Within r²SCAN, HfNbSi (space group P3m1, #156) (in the unit cell of HfMoSi) is found to have a resistivity at 300 K of 23.7 μΩ cm. C15 TaV2 was studied in r²SCAN (remark: doubtful), where its resistivity at 300 K equals 115.3 μΩ cm.